First-principles data

orthorhombic Hf$_{2}$ZrCrN$_{4}$ (Pmmm) / TM / volume: 11.0 Å³/atom
rhombohedral SrMg$_{9}$Y$_{2}$ (R$\bar{3}$m), neutral $\mathrm{V_{Y}}$, 48-atom cell, from the pure elements / LDA (remark: doubtful: it includes the strain energy of another functional's geometry) / formation energy: 2.00 eV
tetragonal Sc$_{4}$TiIn$_{5}$(1 1 0) surface (P4/mmm), 8.8 Å film / LDA / density of states within about 0.2 eV of the Fermi level: 1.129 states/eV per atom / spin polarisation near the Fermi level: 1.02 % / largest spin moment on one atom: 0.353 μB
monoclinic InAlTe$_{3}$(1 0 0) surface (P2$_{1}$/c), 12.4 Å film / mBEEF / ionization energy: 5.93 eV
orthorhombic Na$_{2}$AuCoO$_{4}$ (Amm2), neutral $\mathrm{V_{Co}}$, 32-atom cell / HSE06 (remark: not the ground state) / calculated gap between filled and empty levels: 1.088 eV / net spin moment of the cell: 5 μB / largest spin moment on one atom: 2.313 μB
K2NiF4-type Ca2SiO4 (I4/mmm), Mg substituting for Ca, 1 in 10 / HSE06 (remark: doubtful: it includes the strain energy of another functional's geometry) / substitution energy: 1.87 eV
IrCo4Ni2 (R3m), (11-20) surface, 3.8 Å film / PBEsol / net magnetic moment: 1.25 μB/atom
monoclinic In$_{5}$Se (Cm) / MACE-MPA-0 (machine-learned potential) / formation energy: -0.11 eV/atom
orthorhombic MgSiN2 (Pna21), Cl substituting for N (site 2 of 2), 1 in 16 / HSE06 / lattice constant a: 5.384 Å / lattice constant b: 6.556 Å / lattice constant c: 5.063 Å / mean distance from the doped site to its 2 nearest neighbours: 2.283 Å / change in volume per atom: 5.667 %
B2 IrAl, $\mathrm{Ge_{Ir}}$, 1 in 16 / AM05 / density of states within about 0.4 eV of the Fermi level: 0.270 states/eV per atom
BaTa2O6 (C2/m), (010) surface, 7.8 Å film / SG4 / calculated smallest direct gap: 3.753 eV; vs expt.: bulk BaTa2O6 (tetragonal, P4/mbm): band gap 3.8 eV
tetragonal CaLa$_{4}$Se$_{5}$ (I4/m), neutral $\mathrm{Ca_{La}}$, 30-atom cell / r2SCAN / density of states within about 0.4 eV of the Fermi level: 0.471 states/eV per atom
hexagonal SrAl$_{2}$(11$\bar{2}$0) surface (P6/mmm), 9.3 Å film / PET-OMat-S (machine-learned potential) / surface energy: 0.95 J/m2
hexagonal NbAu$_{2}$ (P6/mmm), $\mathrm{Mn_{Nb}}$, 1 in 9 / r2SCAN / lattice constant a: 4.662 Å / lattice constant c: 2.749 Å / mean distance from the doped site to its 14 nearest neighbours: 2.998 Å / change in volume per atom: 0.222 %
tetragonal Mg$_{4}$Hf$_{3}$ZrNi$_{8}$ (I4/mmm) / PET-OMat-S (machine-learned potential) / shear modulus (Hill average): 44.82 GPa / Young's modulus (Hill average): 119.5 GPa / highest zone-centre vibration of the computed cell: 295.3 cm⁻¹ / energy of mixing from MgZrNi2 and MgHfNi2 in the P4/mmm structure: -0.231 meV/atom / Poisson's ratio (Hill average): 0.333 / longitudinal speed of sound in a polycrystal: 4.670 km/s
cubic MnFeRhSi (F$\bar{4}$3m) / PBEsol / density of states within about 0.4 eV of the Fermi level: 0.643 states/eV per atom / spin polarisation near the Fermi level: 85.62 % / largest spin moment on one atom: 2.924 μB
In3Ga5Al2P6As4 (C2) / HSE06 / mean distance from In to its 4 nearest neighbours: 2.542 Å / mean distance from Ga to its 4 nearest neighbours: 2.413 Å
tetragonal CsLiCl$_{2}$(1 0 0) surface (P4/nmm), 12.1 Å film / HSE06 / mean distance to the nearest neighbour: 2.638 Å / distance between the film's outermost nuclei: 9.924 Å / shortest distance between two atoms: 2.274 Å
triclinic Mg$_{2}$Pb$_{2}$Se$_{3}$Te(0 1 0) surface (P1), 10.4 Å film / PBEsol (remark: doubtful: the cell's symmetry or starting geometry may have kept it from a lower structure) / surface energy: 0.49 J/m2
Al2O3 (Pbcn) / DD-r2SCANH / calculated widest gap near the Fermi level: 9.450 eV / calculated gap between filled and empty levels: 9.450 eV; vs expt.: Al2O3 (α (sapphire), R-3c): band gap 8.8 eV
TaPt2 (I4/mmm), (110) surface, 11.9 Å film / PBEsol / work function: 5.02 eV
monoclinic Hf$_{5}$C$_{3}$Sn$_{2}$ (C2/m), $\mathrm{P_{C}}$ (site 2 of 2), 1 in 9 / optPBE-vdW / density of states within about 0.4 eV of the Fermi level: 0.325 states/eV per atom
tetragonal PdFe$_{2}$CoNi (P4mm) / optPBE-vdW / net magnetic moment: 1.61 μB/atom
monoclinic TaSn$_{3}$S$_{8}$ (P2/m) / rVV10 / density of states within about 0.4 eV of the Fermi level: 0.175 states/eV per atom
rhombohedral InGa$_{5}$Sb$_{6}$ (R3), neutral $\mathrm{Sb_{i}}$, 24-atom cell / r2SCAN / calculated gap between filled and empty levels: 0.000 eV
orthorhombic zinc oxide (ZnO) (Pnma), (1 0 0) facet, 8.5 Å film / r2SCAN-L / electron affinity: 4.35 eV; vs expt.: ZnO (P63mc): electron affinity 4.17 eV (from conduction band minimum versus vacuum)
PdCuZnAl (P4mm), (110) surface, 10.7 Å film / LDA / calculated band gap: 0.00 eV
AgAlO2 (Pna21), (100) surface, 10.7 Å film / HISS+SOC (remark: doubtful: it includes the strain energy of another functional's geometry) / surface energy: 1.23 J/m2
monoclinic Ba$_{5}$Se$_{3}$STe (Cm) / PBE0 (remark: doubtful: it includes the strain energy of another functional's geometry) / energy of mixing from Ba5Se4Te and Ba5S4Te in the I4/m structure: 2.590 meV/atom
tetragonal TaVW$_{4}$ (P4/mmm), neutral $\mathrm{Vac_{W}}$ (next to 4 Ta, 1 V and 9 W), 24-atom cell / AM05 / density of states within about 0.4 eV of the Fermi level: 0.649 states/eV per atom
rhombohedral Hf$_{2}$Cr$_{3}$Mn (R$\bar{3}$m), neutral $\mathrm{V_{Cr}}$, 24-atom cell / SCAN+rVV10 / density of states within about 0.4 eV of the Fermi level: 0.909 states/eV per atom
MgZn$_{3}$Te$_{4}$, thin (11$\bar{2}$0)-oriented layer, about 11 Å thick, with Se for the outermost Te / optPBE-vdW / electron affinity: 3.57 eV